Simulation summary

Formula  Symmetry  System  Theory  Remark  Result
reaction Ni(acac)2* → Ni(CH3C(O)CHC(CH2)O)(acac)* + H* on Ni/Si-terminated NiSi(111) precovered with 2.6 Si per nm²  -  1.54 nm² cell, acac: acetylacetonate  r²SCAN+rVV10//rev-vdW-DF2  the same calculation in rev-vdW-DF2 missed its lab check on clean surfaces' barriers; it binds differently on the clean surface  coverage-induced shift of the transition-state energy from its clean-surface value, both relative to the gas phase 1.55 eV
a-InGaZnO4 (cooling rate 3 K/ps)  -  O atom (neighbours Ga at 1.86 Å (which has 4 O), Ga at 1.88 Å (4 O), Ga at 1.88 Å (4 O)), non-defective cell, melt-quench realization 3, spectrum broadened by 1 eV, photon energies calibrated using the experimental ZnO peak  LAK with a full core hole on r²SCAN geometries  such values missed their lab check; a learned potential made the glass  photon energy at which the O K-edge absorption cross section first reaches 0.25 Mb 533.47 eV; spectral centroid Ec of the oxygen K-edge absorption in the range 528 to 548 eV 538.72 eV; photon energy of the 1st of 2 absorption maxima at the oxygen K edge 535.4 eV; photon energy of O K-edge absorption peak 2 of 2 537.5 eV
the gas-phase ion-pair formation e⁻ + GeH3Br → GeH2Br⁺ + H⁻ + e⁻  -  -  ωB97M-V//ωB97X-D3(BJ)  not checked against measurements  thermochemical threshold at 0 K 10.53 eV
a-Al2O3 slab with 7.2 surface OH per nm²  -  reaction Mo(C6H6)2 → Mo(C6H6)* + C6H6 at a full inhibitor layer of acetylacetone (enol) (bound by Hacac + OH* → C5H7O2* + H2O; 3.6 per nm²), less one molecule per cell,, A = 1.11 nm² per cell  optB88-vdW//r²SCAN+rVV10  not checked against measurements; a lower path may exist; from a constrained structure, not a true saddle; one patch of a glass that a learned potential made; the constraint may raise the top; the slab has a lower form; the true top may be higher  activation energy from the adsorbed state 2.27 eV
H2O/Si(111)-(2×2) adatom/rest-atom reconstruction (bare)  -  adsorbed as the whole molecule, 0.65 per square nanometre  r²SCAN+rVV10  -  adsorption-induced deformation energy of the surface 0.05 eV; energy cost of distorting the adsorbate from its free geometry to its adsorbed geometry 0.01 eV; E_int between the deformed adsorbate and surface -0.42 eV; non-local dispersion part of the adsorption energy -0.08 eV; change in zero-point energy upon adsorption 0.07 eV; maximum adsorbate vibrational wavenumber (harmonic approximation) 3797 cm^-1
gaseous TaFCl2  -  name: dichlorofluorotantalum  binary-encounter-Bethe (BEB) theory on Hartree-Fock orbitals with an ωB97M-V threshold  not checked against measurements; Hartree-Fock's electronic state may differ from DFT's; a ground state's spin is unsure; spin-contaminated  total ionization cross section at an incident electron energy of 50 eV 10.7 Å²; total ionization cross section at an incident electron energy of 70 eV 11.3 Å²; total ionization cross section at an incident electron energy of 100 eV 11.0 Å²; total ionization cross section at an incident electron energy of 200 eV 8.84 Å²; total ionization cross section at an incident electron energy of 500 eV 5.25 Å²; total ionization cross section at an incident electron energy of 1000 eV 3.20 Å²
rutile (110) TiO2/GeO2 SL  -  3 and 1 cation planes in turn, stress-free, space group Pmmm  r²SCAN+rVV10  not checked against measurements  effective coordination number (ECoN) of Ge 6; maximum displacement of germanium atoms from their ideal sites 0.00 angstrom; maximum displacement of oxygen atoms from their ideal sites 0.06 angstrom
dehydrated amorphous SiO2 with strained, exposed Si sites and 1.4 free OH/nm²  -  surface O atom (bonded to 2 Si, and to Al of the adsorbate; 1.9 Å below the adsorbate-free surface's top heavy atom) beside reacted AlMe3 (split into C2H6Al (on O) and CH3 (on Si)), surface coverage 0.69 nm⁻²  r²SCAN ΔSCF on r²SCAN+rVV10 geometries  its lab check passed, but had no case like this; one small patch, and a learned potential made the glass; the surface is metastable, as it has a lower form; other products may be lower  O 1s binding energy (referenced to the vacuum level of the adsorbate-free surface, calibrated to one measured line) 538.97 eV; ΔBE(O 1s) vs. the substrate peak 0.80 eV; initial-state contribution to the substrate-referenced oxygen 1s binding-energy shift 1.29 eV; final-state (screening) contribution to the O 1s binding energy shift from the substrate line -0.49 eV
Si(OEt)4 adsorbed on TiN(111), with a full layer of O in the places of the next N  -  adsorbed as the whole molecule, 0.68 per square nanometre  rev-vdW-DF2  an idealized termination; a bond of the surface opens  shortest O-Ti bond length between adsorbate and surface 2.14 angstrom
AlCl4(ads) on Al3Ti(110) with Al termination  -  -  rev-vdW-DF2  some starts fell apart, so it may be short-lived  minimum adsorbate–surface Al–Ti distance 2.76 angstrom; minimum Al(ads)-Al(surf) bond distance 2.92 angstrom; minimum adsorbate–surface Cl–Al distance 2.35 angstrom; longest intra-adsorbate Al-Cl bond length 2.45 angstrom
a-HfO2 slab with 6.7 surface OH per nm²  -  inhibitor layer of trimethoxy(phenyl)silane (bound by SiPh(OMe)3 + H* → SiC8H11O2* + CH4O), grafting density 0.8 molecules/nm², 1.19 nm² simulation cell  r²SCAN+rVV10  one patch of a glass that a learned potential made; sensitive to the site  vacuum-aligned highest occupied level of the slab -5.45 eV; energy of the slab's lowest empty electronic level with the vacuum level at zero -1.55 eV
amorphous oxide with a metal composition of In:Ga:Zn = 1:2:1  -  O atom (bonded to 3 Ga; 3.39 Å from the defect) at interstitial H (charge +1; as a hydroxyl; nearest metals Zn at 2.4 Å, Zn at 2.5 Å, Zn at 2.7 Å, Ga at 3.1 Å and Ga at 3.1 Å)  LAK on r²SCAN geometries  such values missed their lab check; a learned potential made the glass  electric quadrupole coupling constant C_Q of the O-17 nucleus 5.13 MHz
TiO2 in the amorphous state  -  reaction Ti-O + NH3 → Ti-NH2 + H-O of one molecule with one Ti-O bond, at a typical 2.02 Å bond making Ti–O–Ti angles of 109° and 129°, target Ti bonded to 6 O, leaving O to 3 Ti  r²SCAN+rVV10  a learned potential made the glass; other bonds change too; the attacked bond doesn't fully break  ZPE correction to ΔE_rxn (relative to the separated gas molecule and glass) 0.14 eV
α-AlF3(01-12) with one extra AlF3 formula unit  -  reaction Al(Me2amd)2* + F* + H(Me2amd)(g) → Al(Me2amd)3* + HF(g) (Me2amd = N,N'-dimethylacetamidinate) at the added Al atom (originally bonded to 5 F), surface area of 1.92 nm² per cell  RPBE//r²SCAN+rVV10  not checked against measurements; a state may be metastable  reaction energy ΔE for taking up the ligand 2.13 eV
4H-CSi  -  Si antisite on the C site (SiC), k configuration on the C sublattice, M(q = +1) = 1 μ_B, M(q = 0) = 0 μ_B  HISS  such values missed their lab check  energy released on relaxing charge state +1 from the equilibrium geometry of charge state 0 to its own 0.39 eV; mean number of phonons emitted (Huang–Rhys factor) on relaxing in charge state +1 from the charge 0 geometry 5.3; effective phonon energy ħΩ in charge state +1, along the +1/0 configuration coordinate 65 meV; energy released on relaxing charge state 0 from the equilibrium geometry of charge state +1 to its own 0.46 eV; mean number of phonons emitted (Huang–Rhys factor) on relaxing in charge state 0 from the charge +1 geometry 5.7; effective phonon energy ħΩ in charge state 0, along the +1/0 configuration coordinate 74 meV
Si3Ge (P-4m2) doped with aluminum to 2.5×10²⁰ cm⁻³ (2.08% of the germanium sites)  -  ordered alloy, periodically repeated neutral dopants, lattice constants fixed at the undoped r2SCAN values  r²SCAN  not checked against measurements  spin-orbit-induced change in the band-filling energy Ev − EF of the undoped host at equivalent rigid-band hole doping 0.035 eV
amorphous oxide with a metal composition of In:Ga:Zn = 2:2:1  -  Zn atom (bonded to 4 O at 1.97 to 2.04 Å), quenched, defect-free, sample ID 5  HSE06 on r²SCAN geometries  such values missed their lab check; a learned potential made the glass  C_Q(⁶⁷Zn) -11.4 MHz
initially bare monoclinic ZrO2(-111), after replacing 3.0 O per nm² by 2 Br each  -  reaction O(surface) + Br2(g) → 2 Br(surface) + 1/2 O2(g), 1.33 nm² cell  rev-vdW-DF2//r²SCAN+rVV10  not checked against measurements  avg. reaction energy, zero to current coverage -0.07 eV
reaction C2HF(g) + e⁻ → CF⁺(g) + CH⁻(g) + e⁻  -  parent molecule: fluoroacetylene  CCSD(T)//ωB97X-D3(BJ)  not checked against measurements  thermochemical threshold at 0 K 15.30 eV
isolated system of one neutral magnesium atom and one neutral tantalum atom  -  spin-polarized (unrestricted), lowest state found  scalar-relativistic r²SCAN  -  net number of unpaired electrons at 1.2 Å 5; net number of unpaired electrons at 1.3 Å 5; net number of unpaired electrons at 1.4 Å 1; net number of unpaired electrons at 1.5 Å 1; net number of unpaired electrons at 1.6 Å 1; net number of unpaired electrons at 2 Å 5
w-AlN  -  P-for-N substitution (PN), electrically neutral  PBEsol (partly with r²SCAN force constants) + T-matrix  not checked against measurements  phonon-scattering resonance frequency f_res 4.9 THz
Si dangling bond (backed by two Si and one O) with added OH near the interface of HfO2 on Si(001)  -  0.5 Å deep in Si, interface 1, top HfO2/Si(001) interface  HSE06  one site in one model  total spin magnetisation in charge state 0 0.00 μ_B
gas-phase reaction Hf(MeCp)2(CH3)2 + Si(NH2)4 → Hf(NHSi(NH2)3)(MeCp)2(CH3) + CH4  -  second reactant: a molecular model of an amino group; surface modeled: silicon nitride  ωB97X-D3(BJ)  -  H–N bond length (reacting bond, second reactant) 1.01 angstrom; Mayer bond order of the second reactant's reacting hydrogen–nitrogen bond 0.95
NbNiSi  Pnma  crystal structure from r2SCAN, cell edges b, a, c in order of increasing length  PBEsol  -  Sharvin conductance per unit area through the (111) plane 0.400 ×10¹⁵ S/m²
wurtzite AlN with Mg on 16.7% of the cation sites and Ta on 8.33% of the cation sites  -  (0001) film at -3% biaxial strain, one quasi-random Al36Mg8Ta4N48 cell, uniform polarization reversal through the layered hexagonal structure  LDA  the same calculation in r2SCAN+rVV10 missed its lab check; real films switch at far lower fields  Ec (intrinsic, max. path slope, forward) 43.1 MV/cm; intrinsic Ec from the steepest slope of the path (backward) 41.6 MV/cm
[1-100]-tilt (11-29) symmetric grain boundary in hexagonal close-packed ruthenium  -  -  r²SCAN  not checked against measurements  work of separation 4.46 J m⁻²
inverse spinel O4SnZn2  P4122  Br-for-O substitution (BrO), 8d site, nearest neighbors 3 Zn + 1 Sn, mean bond length 2.04 Å  DD-RSH-CAM  a further charge may be stable; this method missed its lab check  most positive stable charge state 1 e; lowest thermodynamically stable charge state 0.00 e
gas-phase ion-pair formation e⁻ + SiMe3Br → SiMe3⁺ + Br⁻ + e⁻  -  -  B2GP-PLYP-D3(BJ)//ωB97X-D3(BJ)  not checked against measurements  thermochemical threshold at 0 K 7.22 eV
the reaction MoOCl4(g) + 2 Si2Cl6(g) + 5 H2(g) → MoSi2(s) + SiCl4(g) + SiCl3OH(g) + 9 HCl(g)  -  -  RPBE//rev-vdW-DF2  this method missed its lab check, putting depositions too far uphill  ΔE_rxn (electronic) 1.73 eV; ΔG_rxn (200 °C, each gas at 1 bar) -0.35 eV; ΔG_rxn (300 °C, each gas at 1 bar) -0.79 eV; ΔG_rxn (400 °C, each gas at 1 bar) -1.23 eV
gas-phase dissociative electron attachment e⁻ + YCl2(OiPr) → YCl2⁻ + OiPr  -  -  PBE0-D3(BJ)//ωB97X-D3(BJ)  not checked against measurements  thermochemical threshold at 0 K 3.57 eV
amorphous silicon nitride with 20 at.% incorporated H (SiN:H, simulated as Si44N62H26)  -  reaction Si-H + H2 → Si-H + H2 of one molecule with one Si-H bond, local environment of one 1.49 Å bond selected for an energetically low transition state: target Si linked to 1 H and 3 N, outgoing H to 1 Si  transition-state theory on r²SCAN+rVV10  not checked against measurements; the glass is a bond-switching model; other bonds change too; no tunnelling or back reaction  log10 of the attempt frequency in s⁻¹ at 900 °C, including the zero-point energy factor 11.8
gaseous LaCl(NCO)  -  name: chloro(isocyanato)lanthanum  ωB97M-V//ωB97X-D3(BJ)  not checked against measurements  EA_ad 1.37 eV